{"compound": "orthorhombic NbCuSiSb", "space_group": "Cmcm", "method": "r2SCAN+rVV10", "density [g/cm³]": 7.28, "energy above competing phases [meV/atom]": 417, "cohesive energy [eV/atom]": 4.62, "states at Fermi level [per eV per atom]": 0.45}
{"compound": "monoclinic Bi4OTe3IF3", "space_group": "Cm", "method": "r2SCAN+rVV10", "formation energy [eV/atom]": -1.15}
{"compound": "orthorhombic ZnAl2SiN4", "space_group": "Pmn2_1", "method": "DFT-r2SCAN", "volume [Å³/atom]": 10.3}
{"compound": "tetragonal Mg17Ni8Al8SiO17", "space_group": "P4/mmm", "method": "DFT-r2SCAN", "computed band gap [eV]": 0.00}
{"compound": "tetragonal MgHg4Zn3S8", "space_group": "P-4", "method": "r2SCAN+rVV10", "magnetic moment [μB/atom]": 0.00}
{"compound": "tetragonal Mn2IrAl", "space_group": "P4/mmm", "method": "DFT-r2SCAN", "magnetic moment [μB/atom]": 0.00}
{"compound": "hexagonal SrMn3O4", "space_group": "P6_3mc", "method": "r2SCAN+U", "magnetic moment [μB/atom]": 0.00}
{"compound": "orthorhombic CsKCoH3", "space_group": "Pnnm", "method": "DFT-r2SCAN", "computed band gap [eV]": 0.00}
{"compound": "Ca2WAl", "space_group": "P63/m", "method": "DFT-r2SCAN", "formation energy [eV/atom]": 0.19}
{"compound": "Nb3Tc", "space_group": "Fm-3m", "method": "DFT-r2SCAN", "density [g/cm³]": 9.29, "energy above competing phases [meV/atom]": 26, "cohesive energy [eV/atom]": 6.60, "states at Fermi level [per eV per atom]": 0.67}
{"compound": "triclinic Ba2MoSnAs4", "space_group": "P-1", "method": "DFT-r2SCAN", "density [g/cm³]": 5.67, "energy above competing phases [meV/atom]": 210, "cohesive energy [eV/atom]": 3.68, "states at Fermi level [per eV per atom]": 0.25}
{"compound": "orthorhombic Cu2Se3", "space_group": "Cmc2_1", "method": "r2SCAN+rVV10", "volume [Å³/atom]": 19.9}
{"compound": "HfSi3", "space_group": "Cmcm", "method": "DFT-r2SCAN", "density [g/cm³]": 6.37, "energy above competing phases [meV/atom]": 195, "cohesive energy [eV/atom]": 5.33, "states at Fermi level [per eV per atom]": 0.32}
{"compound": "orthorhombic Fe8Ga3O16", "space_group": "Cmc2_1", "method": "r2SCAN+U", "formation energy [eV/atom]": -1.76}
{"compound": "Cr2PoTe2", "space_group": "C2/c", "method": "DFT-r2SCAN", "bulk modulus [GPa]": 43}
{"compound": "Ni2TiSiO6", "space_group": "Pm", "method": "r2SCAN+U", "energy above competing phases [meV/atom]": 28}